| crystal | system | method | remark | result |
|---|---|---|---|---|
| BF3* → BF2* + F* on W(110) | - | RPBE//rev-vdW-DF2 | - | activation energy from the adsorbed reactant 0.26 eV; transition-state energy referenced to the vapour-phase reactant 0.33 eV |
| low-density amorphous InGaZnO4 (4.75 g/cm³) | O atom (bonded to 1 In, 1 Ga and 1 Zn; 2.47 Å from the defect) at an O vacancy holding two H (charge 0; as two H on metals; the missing O was bonded to 2 In, 1 Ga and 1 Zn; nearest metals Zn at 2.0 Å, Ga at 2.4 Å, In at 2.5 Å, In at 2.5 Å and Ga at 3.3 Å) | HSE06 on r²SCAN geometries | such values missed their lab check; a learned potential made the glass; the sign means little, as η is near 1 | C_Q (e²qQ/h) of ¹⁷O -4.33 MHz |
| AlN(0001) slab with a mixed top termination of 75% Al–NH2 and 25% Al–NH3 | O atom (bonded to C and Al; accepting 2 H bonds from N) of intact adsorbed AlMe2(OiPr), at a coverage of 1.00/nm² | PBEsol ΔSCF on r²SCAN+rVV10 geometries | its lab check passed, but had no case like this; the slab has an unscreened polarization field; the slab's own field lowers the top's lines by roughly 0.55 eV against the substrate's | O 1s BE (vs. E_vac of the adsorbate-free surface, one-point calibration to experiment) 535.00 eV |
| reaction Ru(cymene)(tmm)* → Ru(CH2C(CH)CH2)(cymene)* + H* on Ru(0001) precovered with 10.1 H per nm² | 1.59 nm² cell, cymene: p-cymene, tmm: trimethylenemethane | RPBE//rev-vdW-DF2 | the search may have missed a lower arrangement of the layer; the reactant is unbound in this method, so this means little; the top lies below the separated reactants or products | activation energy from the adsorbed reactant -0.45 eV |